Within HSE06 ΔSCF on r2SCAN+rVV10 geometries, a surface Hf atom (bonded to 6 O, and to N of the adsorbate; 0.9 Å below the adsorbate-free surface's top heavy atom; one of 3 alike) beside the adsorbed product of the step Zr(NMe2)4 → Zr(NMe2)3* + NMe2* on clean monoclinic HfO2(-111) slab (0.76 nm⁻² coverage) (remark: its lab check passed, but had no case like this; the product may have lower forms; less sure for a transition metal in a compound) is found to have a hafnium 4f7/2 core-electron binding energy shift (ΔCEBE) from the same level in the substrate of -0.01 eV.